According to rev-vdW-DF2, Ir(C2H4)2Cp adsorbed on Ir(111) (remark: this method missed its lab check on binding energies) has an adsorption Gibbs free energy ΔG_ads(T, p) at T = 200 °C and p = 10 Pa, harmonic approximation of 0.36 eV, an adsorption Gibbs free energy ΔG_ads(T, p) at T = 300 °C and p = 10 Pa, harmonic approximation of 0.65 eV and an adsorption Gibbs free energy ΔG_ads(T, p) at T = 400 °C and p = 10 Pa, harmonic approximation of 0.95 eV.
According to optB88-vdW//rev-vdW-DF2, CH3F adsorbed on Si-terminated tetragonal MoSi2(112) (remark: the same calculation in rev-vdW-DF2 missed its lab check on binding energies) has an adsorption Gibbs free energy ΔG_ads(T, p) at T = 200 °C and p = 10 Pa, harmonic approximation of 0.71 eV, an adsorption Gibbs free energy ΔG_ads(T, p) at T = 300 °C and p = 10 Pa, harmonic approximation of 0.90 eV and an adsorption Gibbs free energy ΔG_ads(T, p) at T = 400 °C and p = 10 Pa, harmonic approximation of 1.09 eV.
According to optB88-vdW//rev-vdW-DF2, HF* on Mo(321) (remark: the same calculation in rev-vdW-DF2 missed its lab check on binding energies) has an adsorption Gibbs free energy ΔG_ads(T, p) at T = 200 °C and p = 10 Pa, harmonic approximation of 0.43 eV, an adsorption Gibbs free energy ΔG_ads(T, p) at T = 300 °C and p = 10 Pa, harmonic approximation of 0.64 eV and an adsorption Gibbs free energy ΔG_ads(T, p) at T = 400 °C and p = 10 Pa, harmonic approximation of 0.84 eV.
According to optB88-vdW//rev-vdW-DF2, AlBr adsorbed on W(110) (remark: the same calculation in rev-vdW-DF2 missed its lab check on binding energies) has an adsorption Gibbs free energy ΔG_ads(T, p) at T = 200 °C and p = 10 Pa, harmonic approximation of -1.58 eV, an adsorption Gibbs free energy ΔG_ads(T, p) at T = 300 °C and p = 10 Pa, harmonic approximation of -1.34 eV and an adsorption Gibbs free energy ΔG_ads(T, p) at T = 400 °C and p = 10 Pa, harmonic approximation of -1.11 eV.
At the RPBE//rev-vdW-DF2 level, Al(EtCp)I2 adsorbed on Al/Ir-terminated IrAl(110) (remark: the same calculation in rev-vdW-DF2 missed its lab check on binding energies) shows an adsorption Gibbs free energy ΔG_ads(T, p) at T = 200 °C and p = 10 Pa, harmonic approximation of 0.01 eV, an adsorption Gibbs free energy ΔG_ads(T, p) at T = 300 °C and p = 10 Pa, harmonic approximation of 0.33 eV and an adsorption Gibbs free energy ΔG_ads(T, p) at T = 400 °C and p = 10 Pa, harmonic approximation of 0.65 eV.
According to rev-vdW-DF2, AlH₂(CH₃)/RuAl(100) (Al-terminated) (remark: this method missed its lab check on binding energies) has an adsorption Gibbs free energy ΔG_ads(T, p) at T = 200 °C and p = 10 Pa, harmonic approximation of -1.03 eV, an adsorption Gibbs free energy ΔG_ads(T, p) at T = 300 °C and p = 10 Pa, harmonic approximation of -0.76 eV and an adsorption Gibbs free energy ΔG_ads(T, p) at T = 400 °C and p = 10 Pa, harmonic approximation of -0.49 eV.
At the optB88-vdW//rev-vdW-DF2 level, AlHCl2 adsorbed on Ru(0001) (remark: the same calculation in rev-vdW-DF2 missed its lab check on binding energies) shows an adsorption Gibbs free energy ΔG_ads(T, p) at T = 200 °C and p = 10 Pa, harmonic approximation of -1.58 eV, an adsorption Gibbs free energy ΔG_ads(T, p) at T = 300 °C and p = 10 Pa, harmonic approximation of -1.33 eV and an adsorption Gibbs free energy ΔG_ads(T, p) at T = 400 °C and p = 10 Pa, harmonic approximation of -1.08 eV.
At the rev-vdW-DF2 level, SiH₃CH₃/NiSi₂(111) (Si-terminated) (remark: this method missed its lab check on binding energies) shows an adsorption Gibbs free energy ΔG_ads(T, p) at T = 200 °C and p = 10 Pa, harmonic approximation of 0.77 eV, an adsorption Gibbs free energy ΔG_ads(T, p) at T = 300 °C and p = 10 Pa, harmonic approximation of 0.98 eV and an adsorption Gibbs free energy ΔG_ads(T, p) at T = 400 °C and p = 10 Pa, harmonic approximation of 1.18 eV.
At the optB88-vdW//rev-vdW-DF2 level, the TiCl₄–TiSi₂(131) adsorption system (Strukturbericht C54 substrate, Si/Ti termination, Miller indices in the a < b < c setting) (remark: the same calculation in rev-vdW-DF2 missed its lab check on binding energies) shows an adsorption Gibbs free energy ΔG_ads(T, p) at T = 200 °C and p = 10 Pa, harmonic approximation of -1.91 eV, an adsorption Gibbs free energy ΔG_ads(T, p) at T = 300 °C and p = 10 Pa, harmonic approximation of -1.64 eV and an adsorption Gibbs free energy ΔG_ads(T, p) at T = 400 °C and p = 10 Pa, harmonic approximation of -1.38 eV.
According to optB88-vdW//rev-vdW-DF2, adsorbed SiH₃Cl on Si-terminated tetragonal WSi₂(112) (remark: the same calculation in rev-vdW-DF2 missed its lab check on binding energies) has an adsorption Gibbs free energy ΔG_ads(T, p) at T = 200 °C and p = 10 Pa, harmonic approximation of 0.68 eV, an adsorption Gibbs free energy ΔG_ads(T, p) at T = 300 °C and p = 10 Pa, harmonic approximation of 0.89 eV and an adsorption Gibbs free energy ΔG_ads(T, p) at T = 400 °C and p = 10 Pa, harmonic approximation of 1.10 eV.
At the optB88-vdW//rev-vdW-DF2 level, RhH(PF3)4 adsorbed on Rh(111) (remark: the same calculation in rev-vdW-DF2 missed its lab check on binding energies; an adsorbed state has a lower form, perhaps behind a barrier) shows an adsorption Gibbs free energy ΔG_ads(T, p) at T = 200 °C and p = 10 Pa, harmonic approximation of 0.23 eV, an adsorption Gibbs free energy ΔG_ads(T, p) at T = 300 °C and p = 10 Pa, harmonic approximation of 0.55 eV and an adsorption Gibbs free energy ΔG_ads(T, p) at T = 400 °C and p = 10 Pa, harmonic approximation of 0.86 eV.
According to RPBE//rev-vdW-DF2, AlH₂I on the Al-terminated (001) surface of θ-phase CuAl₂ (remark: the same calculation in rev-vdW-DF2 missed its lab check on binding energies) has an adsorption Gibbs free energy ΔG_ads(T, p) at T = 200 °C and p = 10 Pa, harmonic approximation of 0.02 eV, an adsorption Gibbs free energy ΔG_ads(T, p) at T = 300 °C and p = 10 Pa, harmonic approximation of 0.29 eV and an adsorption Gibbs free energy ΔG_ads(T, p) at T = 400 °C and p = 10 Pa, harmonic approximation of 0.55 eV.
At the r2SCAN+rVV10//rev-vdW-DF2 level, CH3C(CH2)NCCH2 adsorbed on Si-terminated CoSi2(111) (remark: the same calculation in rev-vdW-DF2 missed its lab check on binding energies) shows an adsorption Gibbs free energy ΔG_ads(T, p) at T = 200 °C and p = 10 Pa, harmonic approximation of -1.22 eV, an adsorption Gibbs free energy ΔG_ads(T, p) at T = 300 °C and p = 10 Pa, harmonic approximation of -0.92 eV and an adsorption Gibbs free energy ΔG_ads(T, p) at T = 400 °C and p = 10 Pa, harmonic approximation of -0.62 eV.
At the optB88-vdW//rev-vdW-DF2 level, Al(CH₃)F₂ adsorbed on CoAl(110) exposing both Al and Co atoms (remark: the same calculation in rev-vdW-DF2 missed its lab check on binding energies; some starts fell apart, so it may be short-lived) shows an adsorption Gibbs free energy ΔG_ads(T, p) at T = 200 °C and p = 10 Pa, harmonic approximation of -0.40 eV, an adsorption Gibbs free energy ΔG_ads(T, p) at T = 300 °C and p = 10 Pa, harmonic approximation of -0.14 eV and an adsorption Gibbs free energy ΔG_ads(T, p) at T = 400 °C and p = 10 Pa, harmonic approximation of 0.13 eV.
At the RPBE//rev-vdW-DF2 level, AlH2(CH3O) adsorbed on Al-terminated Al3Ta(110) (remark: the same calculation in rev-vdW-DF2 missed its lab check on binding energies) shows an adsorption Gibbs free energy ΔG_ads(T, p) at T = 200 °C and p = 10 Pa, harmonic approximation of -0.48 eV, an adsorption Gibbs free energy ΔG_ads(T, p) at T = 300 °C and p = 10 Pa, harmonic approximation of -0.21 eV and an adsorption Gibbs free energy ΔG_ads(T, p) at T = 400 °C and p = 10 Pa, harmonic approximation of 0.06 eV.
According to optB88-vdW//rev-vdW-DF2, CH₃CCH/Al₃Ti(110) (Al-terminated) (remark: the same calculation in rev-vdW-DF2 missed its lab check on binding energies) has an adsorption Gibbs free energy ΔG_ads(T, p) at T = 200 °C and p = 10 Pa, harmonic approximation of -0.72 eV, an adsorption Gibbs free energy ΔG_ads(T, p) at T = 300 °C and p = 10 Pa, harmonic approximation of -0.45 eV and an adsorption Gibbs free energy ΔG_ads(T, p) at T = 400 °C and p = 10 Pa, harmonic approximation of -0.18 eV.
At the optB88-vdW//rev-vdW-DF2 level, BH3 adsorbed on Co(0001) (remark: the same calculation in rev-vdW-DF2 missed its lab check on binding energies) shows an adsorption Gibbs free energy ΔG_ads(T, p) at T = 200 °C and p = 10 Pa, harmonic approximation of -0.97 eV, an adsorption Gibbs free energy ΔG_ads(T, p) at T = 300 °C and p = 10 Pa, harmonic approximation of -0.72 eV and an adsorption Gibbs free energy ΔG_ads(T, p) at T = 400 °C and p = 10 Pa, harmonic approximation of -0.47 eV.
According to r2SCAN+rVV10//rev-vdW-DF2, Co(iPr-dad)2 adsorbed on Co/Si-terminated CoSi(100) (iPr-dad: 1,4-diisopropyl-1,4-diazabutadiene) (remark: the same calculation in rev-vdW-DF2 missed its lab check on binding energies; the energy of spin polarization is rev-vdW-DF2's; an adsorbed state has a lower form, perhaps behind a barrier; the slab's lower magnetic state isn't used) has an adsorption Gibbs free energy ΔG_ads(T, p) at T = 200 °C and p = 10 Pa, harmonic approximation of -0.29 eV, an adsorption Gibbs free energy ΔG_ads(T, p) at T = 300 °C and p = 10 Pa, harmonic approximation of 0.09 eV and an adsorption Gibbs free energy ΔG_ads(T, p) at T = 400 °C and p = 10 Pa, harmonic approximation of 0.47 eV.
According to rev-vdW-DF2, Cl(ads) as an atomic adsorbate on Si-terminated Mo₅Si₃(110) (remark: this method missed its lab check on binding energies) has an adsorption Gibbs free energy ΔG_ads(T, p) at T = 200 °C and p = 10 Pa, harmonic approximation of -2.88 eV, an adsorption Gibbs free energy ΔG_ads(T, p) at T = 300 °C and p = 10 Pa, harmonic approximation of -2.67 eV and an adsorption Gibbs free energy ΔG_ads(T, p) at T = 400 °C and p = 10 Pa, harmonic approximation of -2.46 eV.
At the rev-vdW-DF2 level, Al(C₂H₅)₂I adsorbed on an aluminum-terminated γ-TiAl(110) slab (remark: this method missed its lab check on binding energies; some starts fell apart, so it may be short-lived) shows an adsorption Gibbs free energy ΔG_ads(T, p) at T = 200 °C and p = 10 Pa, harmonic approximation of -0.05 eV, an adsorption Gibbs free energy ΔG_ads(T, p) at T = 300 °C and p = 10 Pa, harmonic approximation of 0.24 eV and an adsorption Gibbs free energy ΔG_ads(T, p) at T = 400 °C and p = 10 Pa, harmonic approximation of 0.53 eV.
According to rev-vdW-DF2, CH₃OH adsorbed on NiSi(111) exposing both Ni and Si atoms (remark: this method missed its lab check on binding energies) has an adsorption Gibbs free energy ΔG_ads(T, p) at T = 200 °C and p = 10 Pa, harmonic approximation of 0.38 eV, an adsorption Gibbs free energy ΔG_ads(T, p) at T = 300 °C and p = 10 Pa, harmonic approximation of 0.62 eV and an adsorption Gibbs free energy ΔG_ads(T, p) at T = 400 °C and p = 10 Pa, harmonic approximation of 0.86 eV.